DFT results

Q: What does HSE give for an O vacancy near the interface of a-Al₂O₃ on In₂O₃(001) in the bixbyite (Ia-3) structure (within a-Al₂O₃, 3.1 Å beyond interface 2, first shell of 3 Al) (remark: one site in one model; one charge is only metastable; not converged with the cell's size; a lower structure may be missing; this method missed its lab check)?
A: The (+2/0) charge transition level above the VBM of amorphous Al₂O₃ is 3.69 eV and the (+2/0) charge transition level below the CBM of amorphous Al₂O₃ is 1.75 eV.

Q: What does LDA give for a CuInP2S6-type monolayer of CuGaP2Se6 in its polar form (the polar form is taken with its dipole pointing up, doped by two symmetric gates, carriers at 300 K, atoms held fixed) (remark: not checked against measurements; rough if the carriers fill a light pocket)?
A: The Fermi-level offset EF − Ev at a p-type sheet carrier concentration of 10×10¹³ cm⁻² is -132 meV, the Fermi-level offset EF − Ev at a p-type sheet carrier concentration of 3×10¹³ cm⁻² is -53 meV, the Fermi-level offset EF − Ev at a p-type sheet carrier concentration of 1×10¹³ cm⁻² is -5 meV, the Fermi energy minus conduction-band-edge energy for a 2D electron concentration of 1×10¹³ cm⁻² is 151 meV and the Fermi energy minus conduction-band-edge energy for a 2D electron concentration of 3×10¹³ cm⁻² is 347 meV.

Q: What does r²SCAN give for a Zn atom (with a share of the trapped electrons; neighbours O at 1.97, 2.01 and 2.43 Å; nearest metal Zn at 2.43 Å; 1.48 Å from the defect) at an O vacancy (charge 0; the missing O was bonded to 1 In and 3 Zn; nearest metals Zn at 1.5 Å, Zn at 1.7 Å, Zn at 1.8 Å, In at 2.8 Å and In at 2.9 Å) in amorphous In-Zn oxide (In:Zn = 1:2) (remark: not checked against measurements; a learned potential made the glass; with the core hole its sign may differ)?
A: The Zn 1s BE shift (initial state only) vs. mean Zn BE of the defect-free film is 1.30 eV and the change in the atom's initial-state Zn 1s binding energy on introducing the defect is 1.10 eV.

Task: estimate the B3LYP-D4/C-PCM result for the third transition state in the aqueous cleavage of the Ge-O bond of Ge(OH)F2-OSiH3 (a cluster model of SiGe's oxide) by acid hydrolysis with H3O⁺ (3 further explicit waters, etchant at 1 mol/L, associative path; at this point: H transfer).
Answer: r(Ge–O_leaving) 1.922 angstrom and modulus of the imaginary frequency ωi 421 cm⁻¹